At the optB88-vdW//r2SCAN+rVV10 level, the reaction Mo(cht)(CO)3 → C10H7MoO3* + H* (by C-H scission, on the surface's metal atoms; Mo(cht)(CO)3 = tricarbonyl(cycloheptatriene)molybdenum) at a full inhibitor layer of trimethoxy(propyl)silane (bound by Si(nPr)(OMe)3 → SiC5H13O2* + CH3O*; 1.7 per nm²) on bare TiN(100) (1.78 nm² cell) (remark: not checked against measurements) shows a reaction energy (from the separated reactants to the adsorbed products) of 0.63 eV.

At the rev-vdW-DF2//r2SCAN+rVV10 level, the reaction [C4H9S]* + MoO2Br2 → Br* + [C4H9S]MoO2Br* at a full inhibitor layer of butanethiol (bound by BuSH → C4H9S* + ½ H2; 6.1 per nm²), less one molecule per cell, on W (110), bare (slab cell with a surface area of 1.48 nm²) (remark: not checked against measurements; the reference layer relaxed to a lower form) shows a reaction energy (from the separated reactants to the adsorbed products) of -3.31 eV and a reaction energy (from the separated reactants to the separated products) of 0.61 eV.

At the r2SCAN+rVV10 level, the reaction RuCp2 → Ru(C5H5)* + C5H5* (RuCp2 = bis(cyclopentadienyl)ruthenium) on hydroxylated wurtzite ZnO(0001), with 5.6 bridging OH per nm² (1.08 nm² cell) (remark: not checked against measurements; the polar slab has an unscreened field) shows a reaction energy (from the separated reactants to the adsorbed products) of 0.42 eV.

According to ωB97M-V//r2SCAN+rVV10, the reaction O-H* + AlHMe2 → O-AlHMe* + CH4 (AlHMe2 = hydridodimethylaluminium) on amorphous SiO2 with 4.1 OH per nm² (1.45 nm² cell) (remark: not checked against measurements; one patch of a glass that a learned potential made; the gaseous product is hardly bound there; the slab has a lower form) has a reaction energy (from the separated reactants to the adsorbed products) of -2.10 eV.

According to ωB97M-V//r2SCAN+rVV10, the reaction O-H* + Mo(cht)(CO)3 → O-Mo(CO)3(cht·H)* (Mo(cht)(CO)3 = tricarbonyl(cycloheptatriene)molybdenum) on amorphous HfO$_2$ with 6.7 OH/nm² (slab cell with a surface area of 1.19 nm²) (remark: not checked against measurements; one patch of a glass that a learned potential made) has a reaction energy (from the separated reactants to the adsorbed products, with the surface annealed) of -0.58 eV.

According to optB88-vdW//r2SCAN+rVV10, the reaction Ru(tmm)(CO)3 → Ru(tmm)(CO)2* + CO* (Ru(tmm)(CO)3 = tricarbonyl(trimethylenemethane)ruthenium) at a full inhibitor layer of FC6H4NH2 (bound by FC6H4NH2 → C6H5NF* + ½ H2; 2.5 per nm²), less one molecule per cell, on Ru (0001), bare (slab cell with a surface area of 1.57 nm²) (remark: not checked against measurements) has a reaction energy (from the separated reactants to the adsorbed products) of -2.74 eV.

At the r2SCAN+rVV10 level, the reaction MoO2Cl2 → MoO2Cl* + Cl* at a full inhibitor layer of (dimethylamino)trimethylsilane (bound by SiMe3(NMe2) → SiC3H9* + C2H6N*; 1.1 per nm²) on Mo(110), with half a layer of O in threefold hollows (2×1) (1.82 nm² cell) (remark: not checked against measurements; the inhibitors move aside, over an unknown barrier) shows a reaction energy (from the separated reactants to the adsorbed products) of -2.58 eV.

According to optB88-vdW//r2SCAN+rVV10, the reaction MoO2Cl2 → MoO2Cl* + Cl* at a full inhibitor layer of (dimethylamino)trimethylsilane (bound by SiMe3(NMe2) → SiC5H14N* + ½ H2; 1.9 per nm²) on Cu (110), bare (slab cell with a surface area of 1.08 nm²) (remark: not checked against measurements) has a reaction energy (from the separated reactants to the adsorbed products) of -1.56 eV.

At the rev-vdW-DF2//r2SCAN+rVV10 level, the reaction Si-H* + Ru(tmm)(CO)3 → Si-Ru(CO)3(tmm·H)* (Ru(tmm)(CO)3 = tricarbonyl(trimethylenemethane)ruthenium) on NH$_2$/H-terminated Si(100)-(2×1) (one of each per dimer, all NH$_2$ on the same side of the dimer row) (slab cell with a surface area of 1.18 nm²) (remark: not checked against measurements) shows a reaction energy (from the separated reactants to the adsorbed products) of -0.43 eV.

According to ωB97M-V//r2SCAN+rVV10, the reaction N-H* + Hf(OtBu)4 → N-Hf(OtBu)3* + tBuOH (Hf(OtBu)4 = tetrakis(tert-butoxo)hafnium) on amorphous Si3N4 with 4.3 F and 4.3 NH per nm² (1.16 nm² cell) (remark: not checked against measurements; its edge-sharing tetrahedra may be unusually reactive; one patch of a glass that a learned potential made; the slab has a lower form) has a reaction energy (from the separated reactants to the adsorbed products) of -1.47 eV, a reaction energy (from the separated reactants to the separated products) of -0.56 eV and a desorption energy of the gaseous product of 0.91 eV.

According to r2SCAN+rVV10, the reaction [C6H6N]* + Ru(tmm)(CO)3 → [C6H6N]Ru(tmm)(CO)2* + CO (Ru(tmm)(CO)3 = tricarbonyl(trimethylenemethane)ruthenium) at a full inhibitor layer of aniline (bound by aniline → C6H6N* + H*; 2.7 per nm²) on clean, unfunctionalized surface of amorphous Al$_2$O$_3$ (slab cell with a surface area of 1.11 nm²) (remark: not checked against measurements; one patch of a glass that a learned potential made) has a reaction energy (from the separated reactants to the adsorbed products) of 0.65 eV and a reaction energy (from the separated reactants to the separated products) of 0.80 eV.

According to HSE06-D3(BJ)//r2SCAN+rVV10, the reaction [C2H3O2]* + MoCl5 → Cl* + [C2H3O2]MoCl4* at a full inhibitor layer of acetic acid (bound by AcOH + OH* → C2H3O2* + H2O; 4.1 per nm²), less one molecule per cell, on amorphous MoO$_3$ with 4.1 OH/nm² (model of the native oxide on Mo) (slab cell with a surface area of 1.46 nm²) (remark: not checked against measurements; a structure isn't fully relaxed; one patch of a glass that a learned potential made; the reference layer relaxed to a lower form) has a reaction energy (from the separated reactants to the adsorbed products) of -0.72 eV.

According to rev-vdW-DF2//r2SCAN+rVV10, the reaction O-H* + HfCpCl3 → O-HfCl3* + CpH (HfCpCl3 = trichloro(cyclopentadienyl)hafnium) on disordered RuO2 layer on Ru(0001), with 3.8 OH per nm² (a model of ruthenium's native oxide) (1.57 nm² cell) (remark: not checked against measurements; its electronic state is in doubt; one patch of a glass that a learned potential made) has a reaction energy (from the separated reactants to the adsorbed products) of -1.03 eV, a reaction energy (from the separated reactants to the separated products) of -0.29 eV and a desorption energy of the gaseous product of 0.74 eV.

According to r2SCAN+rVV10, the reaction Hf(OiPr)4 → C12H27HfO4* + H* (by C-H scission; Hf(OiPr)4 = tetraisopropoxohafnium) on Co (0001), bare (slab cell with a surface area of 1.47 nm²) (remark: not checked against measurements) has a reaction energy (from the separated reactants to the adsorbed products) of -2.15 eV.

According to HSE06-D3(BJ)//r2SCAN+rVV10, the reaction Ru(dmpd)* + H2 → RuH* + Hdmpd on AlN(0001), with NH2 on three in four of the top Al atoms and NH3 on the rest, carrying the product of N-H* + Ru(dmpd)2 → N-Ru(dmpd)* + Hdmpd (1.00 nm² cell) (remark: not checked against measurements; a structure isn't fully relaxed; the polar slab has an unscreened field; the precursor's own reaction is doubtful; the reference surface relaxed to a lower form) has a reaction energy (from the separated reactants to the separated products) of 2.70 eV and a desorption energy of the gaseous product of 2.33 eV.

According to RPBE//r2SCAN+rVV10, the reaction HfCp(NMe2)3 → Hf(NMe2)3* + C5H5* (HfCp(NMe2)3 = (cyclopentadienyl)tris(dimethylamido)hafnium) on Ir (111), bare (slab cell with a surface area of 1.02 nm²) (remark: not checked against measurements) has a reaction energy (from the separated reactants to the adsorbed products) of 0.81 eV.